Calculations on a neutral Ga vacancy (next to 1 Ga, 2 S and 1 Se) in a sheet of Ga2SeS (36-atom cell, from the pure elements) with GGA-PBE yield a formation energy of 2.75 eV.
Calculations on a neutral P vacancy (next to 3 Al and 1 In) in InAl2P3 in Imm2 (30-atom cell) with r2SCAN+rVV10 yield a net spin moment of the cell of 1 μB and a largest spin moment on one atom of 0.064 μB.
With GGA-PBEsol, we obtain for the (11-20) surface of Mg5S4Te in R-3m (3.8 Å film) an electron affinity of 3.37 eV.
Calculations on TiO2 in P42/nmc with GGA-PBEsol yield a mean electronic relative permittivity of 8.087, a long-wavelength refractive index (mean over directions) of 2.844 and a birefringence (extraordinary less ordinary index) of -0.447. In the lab, TiO2 (anatase, I41/amd) shows a refractive index of 2.55 (powder). In the lab, TiO2 (rutile, P42/mnm) shows an electronic permittivity of 7.37 (weighted mean over directions) and a size of the birefringence of 0.285.
With GGA-PBEsol, we obtain for the (110) facet of TiTaNbC3 in I4mm (6.7 Å thin film) (remark: doubtful: it includes the strain energy of another functional's geometry) a surface energy of 1.77 J/m2.
With HSEsol, we obtain for the (110) facet of cubic InN (3.6 Å thin film) an electron affinity of 4.18 eV. Measurements on InN (P63mc) find an electron affinity of 5.8 eV.
Calculations on the (100) facet of CsLaCdN2 in Cmc21 (7.4 Å thin film) with PBE+D4 yield an electron affinity of 2.18 eV.
Calculations on the (110) facet of zincblende InSb (9.4 Å thin film) with revPBE yield an electron affinity of 3.71 eV. Measurements on it find an electron affinity of 4.59 eV (single crystal, (110) face, photoelectric threshold minus gap).
Calculations on 1T-SnS2 with LDA yield a formation energy of -0.53 eV/atom. In the lab, SnS2 (P-3m1) shows a formation enthalpy of -154 kJ/mol (298 K).
Calculations on the (110) surface of vacancy-ordered double perovskite Cs2WCl6 in Fm-3m (3.6 Å film) with r²SCAN yield a mean distance to the nearest neighbour of 2.622 Å, a distance between the film's outermost nuclei of 3.379 Å and a shortest distance between two atoms of 2.382 Å.
Calculations on a neutral vacancy on the Si sublattice (V(Si)) (site 1 of 2) in ordered Pd2Ge0.5Si0.5 in P-6 (vs. pure elements, 36 atoms/cell) with GGA-PBEsol yield a formation energy of 3.26 eV.
With GGA-PBEsol, we obtain for the (001) facet of baddeleyite-type NbNO (5.1 Å thin film) a mean distance to the nearest neighbour of 1.907 Å, a distance between the film's outermost nuclei of 4.574 Å and a shortest distance between two atoms of 1.882 Å.